When the (001) surface of CH3NH3AsO2·H2O [P21] (ending in H over 2 H (out of 3 H) and C, from the bulk band edges) is calculated with HSE06, the electron affinity is -0.1 eV.